Simulation summary

Q: What does a mean-field microkinetic model on rev-vdW-DF2 (worse than guessing on published processes) give for Pt deposition on an Pt(111) substrate by thermal ALD with sequential exposures to Pt(CH2CHCH2)2 and then HCOOH (doses: 10 Pa for 2 s then 100 Pa for 10 s, with 5 s purges) (remark: this model missed its lab check; the precursor already loosens a ligand as it lands; the model has no sink for the precursor's carbon, so any that stays limits growth; self-limited growth, with solid C favoured; growth that counts as self-limited may still rise with the dose)?
A: The net growth per cycle (GPC) of Pt at 300 °C is 1.8 atoms/nm².